LiAg2SO4F (space group P-42m)
functional: SevenNet-l3i5 (machine-learned potential)
remark: doubtful: the cell and its end members may not have kept one structure
energy of mixing from Ag3SO4F and Li3SO4F in the P-43m structure: 20.57 meV/atom

Li2AgSO4F (space group P-42m, No. 111)
functional: BLYP
remark: doubtful: the cell and its end members may not have kept one structure
energy of mixing from Ag3SO4F and Li3SO4F in the P-43m structure: 48.78 meV/atom